Crystal & Space group & System & Theory & Remark & Hf-177 isotropic HFCC [MHz] & ¹⁷⁷Hf dipolar HFC A$_{dip}$ (A∥ = A$_{iso}$ + 2A_dip) [MHz] \\
\hline
HfO$_{2}$ & Pca2$_{1}$ & Y replacing Hf, charge +1, spin 1, about C1 symmetry, nucleus: Hf with 7 O at 2.02 to 2.18 Å, 2.18 Å from the atom with the most spin & PBEsol on HSE06 geometries & a lower, rearranged state exists; the defect's images may have set the spin's place; the electron may be partly the host's own; the isotropic part lacks core polarization & -11.1 & -0.22 \\